{"formula": "As3 Ge4 Ru3", "sg": "Im-3m, #229", "xc": "r²SCAN", "calculated density [g cm⁻³]": 8.34, "energy above the lowest-energy combination of other phases [meV/atom]": 94, "E_coh [eV/atom]": 4.53, "density of states at the Fermi energy [per eV per atom]": 0.02}